{"compound": "monoclinic FeAs3O9", "space_group": "Cc, no. 9", "method": "r2SCAN+U", "mean force-constant self-term for Fe [N/m]": 238, "mean force-constant self-term for As [N/m]": 760, "mean force-constant self-term for O [N/m]": 287}
{"compound": "Ca2(PO4)Cl", "space_group": "Pbcm", "system": "holes", "method": "HSE06 + SOC", "maximum PF/τ at 300 K [×10¹⁰ W/(m K² s)]": 20, "maximum PF/τ at 600 K [×10¹⁰ W/(m K² s)]": 32, "maximum PF/τ at 900 K [×10¹⁰ W/(m K² s)]": 38}
{"compound": "orthorhombic PtSnSe", "space_group": "Pca21, no. 29", "method": "r2SCAN + SOC", "remark": "The undoped crystal's own electrons and holes change the coefficient by 10 μV/K or more up to 10¹⁹ per cm³ at 600 K and up to 10²⁰ at 900 K, and the second set's often at heavier doping and lower temperature too. Those values, of which some even have their sign reversed, hang on the gap, and on giving electrons and holes the same relaxation time. r2SCAN usually makes a gap too narrow. HSE06 gives these bands a gap of 0.67 eV", "Seebeck coefficient at zero doping and 300 K with 1/τ(E) ∝ DOS(E) [uV/K]": -693, "Seebeck coefficient at zero doping and 600 K with 1/τ(E) ∝ DOS(E) [uV/K]": -362, "Seebeck coefficient at zero doping and 900 K with 1/τ(E) ∝ DOS(E) [uV/K]": -241}
{"compound": "Zn2InPN4", "space_group": "Pmn21", "method": "DFT-r2SCAN", "elastic tensor component C44 [GPa]": 70.2, "elastic tensor component C55 [GPa]": 84.3, "elastic tensor component C66 [GPa]": 91.3}
{"compound": "Ag2HgSiSe3S", "space_group": "Cm", "method": "HSE06 + SOC", "intrinsic electrical conductivity in the most conductive direction divided by the relaxation time at 600 K [×10¹⁸ per Ω m s]": 4.9e-05, "intrinsic electrical conductivity in the most conductive direction divided by the relaxation time at 900 K [×10¹⁸ per Ω m s]": 0.0050, "σ/τ (no doping, second principal direction, T = 600 K) [×10¹⁸ per Ω m s]": 2.7e-05, "σ/τ (no doping, second principal direction, T = 900 K) [×10¹⁸ per Ω m s]": 0.0026, "σ3/τ (undoped, 600 K) [×10¹⁸ per Ω m s]": 2.4e-05, "σ3/τ (undoped, 900 K) [×10¹⁸ per Ω m s]": 0.0025}
{"compound": "rhombohedral TlSbTe2 (thallium antimony telluride)", "space_group": "R-3m, no. 166", "method": "r2SCAN+rVV10", "remark": "without LO-TO splitting", "highest Γ-point phonon frequency [cm^-1]": 136}
{"compound": "Ba2ZnAsN", "space_group": "P21/m", "method": "r2SCAN+rVV10", "first-neighbor distance r(Zn–N) [Å]": 1.91, "first-neighbor distance r(Zn–As) [Å]": 2.49, "first-neighbor distance r(Ba–N) [Å]": 2.62}
{"compound": "rhombohedral HgCdTe2", "space_group": "R3m, no. 160", "system": "hole transport", "method": "r2SCAN + SOC", "remark": "The undoped crystal's own electrons and holes change the coefficient by 10 μV/K or more up to 10¹⁹ per cm³ at 300 K, up to 10¹⁹ at 600 K and up to 10²⁰ at 900 K, and the second set's often at heavier doping and lower temperature too. Those values, of which some even have their sign reversed, hang on the gap, and on giving electrons and holes the same relaxation time. r2SCAN can close a real gap. HSE06 gives these bands a gap of 0.32 eV", "S at carrier concentration 1e+18 cm⁻³ and T = 600 K [uV/K]": -50, "S at carrier concentration 1e+19 cm⁻³ and T = 600 K [uV/K]": 122, "S at carrier concentration 1e+20 cm⁻³ and T = 600 K [uV/K]": 162, "S at carrier concentration 1e+21 cm⁻³ and T = 600 K [uV/K]": 54}